* Cu$_{2}$Lu$_{2}$Ba$_{3}$O$_{5}$Te$_{2}$ [No. 139]: SCAN density 7.45 g/cm³
* Sc3AlO6 [Ia-3]: HSE energy of formation -3.53 eV/atom